Q: What does r²SCAN on r²SCAN+rVV10 geometries give for a surface Ir atom (bonded to 9 Ir, and to N and Ti of the adsorbate; 0.2 Å above the adsorbate-free surface's top heavy atom) beside the adsorbed product of the step Ti(NMe2)3* → Ti(NMe2)2* + NMe2* (earlier: Ti(NMe2)4 dissociates at its bond to NMe2) on bare Ir(111) (coverage 0.98 per nm²) (remark: the product may have lower forms)?
A: The ground-state partial charge on Ir from Bader analysis is 0.04 e and the Bader charge of Ir with the core hole (hole charge included) is -0.11 e.

Task: estimate the r²SCAN result for interstitial Ir in amorphous Ta3N5 (charge +2, mean over cells) (remark: a learned potential made the glass).
Answer: atoms-in-molecules charge of Ir at the migration TS 0.64 e, total spin magnetic moment at the top of the migration barrier 1 μB, NN distance of Ir (migration transition state, TS) 1.99 Å and host strain energy at the saddle point of the hop 2.66 eV

Task: estimate the r²SCAN result for interstitial Ir in borosilicate glass at 4 B : 15 Si (charge -1, mean over cells' lowest sites) (remark: the glass is a bond-switching model).
Answer: net atomic charge of Ir from Bader analysis -0.56 e and total magnetic moment 0.0 μB

Task: estimate the r²SCAN result for interstitial Ir in amorphous HfAl2O5 (charge +1, mean over cells' lowest sites) (remark: a learned potential made the glass).
Answer: net atomic charge of Ir from Bader analysis 0.44 e and total magnetic moment 0.0 μB

Task: estimate the r²SCAN result for one excess Ir atom in amorphous carbon hydrogenated to 36 at.% H (charge 0, mean over cells) (remark: the glass is a bond-switching model; a saddle is unconfirmed).
Answer: atoms-in-molecules charge of Ir at the migration TS 0.22 e, total spin magnetic moment at the top of the migration barrier 1 μB, NN distance of Ir (migration transition state, TS) 1.54 Å and host strain energy at the saddle point of the hop 4.30 eV

Task: estimate the r²SCAN result for a-SiO2 (low density) containing one interstitial Ir atom (charge 0, mean over cells) (remark: the glass is a bond-switching model).
Answer: atoms-in-molecules charge of Ir at the migration TS -0.07 e, total spin magnetic moment at the top of the migration barrier 1 μB, NN distance of Ir (migration transition state, TS) 2.12 Å and host strain energy at the saddle point of the hop 2.12 eV

Q: What does r²SCAN give for interstitial Ir in amorphous Sc2O3 (charge -1, mean over cells' lowest sites) (remark: a learned potential made the glass)?
A: The net atomic charge of Ir from Bader analysis is -0.48 e and the total magnetic moment is 0.0 μB.

Q: What does r²SCAN give for interstitial Ir in amorphous Al2SiO5 (charge +2, mean over cells' lowest sites) (remark: a learned potential made the glass)?
A: The net atomic charge of Ir from Bader analysis is 0.97 e and the total magnetic moment is 1 μB.

Q: What does r²SCAN give for an extra Ir atom in hydrogenated amorphous silicon carbonitride (SiCN:H) with 21% H (charge +1, mean over cells) (remark: the glass is a bond-switching model; a saddle is unconfirmed)?
A: The atoms-in-molecules charge of Ir at the migration TS is -0.42 e, the total spin magnetic moment at the top of the migration barrier is 0.0 μB, the NN distance of Ir (migration transition state, TS) is 1.64 Å and the host strain energy at the saddle point of the hop is 5.37 eV.

Q: What does GGA-PBEsol give for brittle cleavage along a (0001) sheet of Ir solutes occupying Co lattice sites in Co (cobalt) (No. 194) (4.78 Ir per nm² or 1 per 4 primitive cells of the plane, neutral cell, cut between atomic planes 1.98 Å apart, with Ir in the crystal before cleaving)?
A: The q_Bader(Ir) is -0.64 e, the minimum Ir-Co distance is 2.457 Å, the μ(Ir) is 0.42 μB and the dilation normal to the plane of the sheet is 0.11 Å.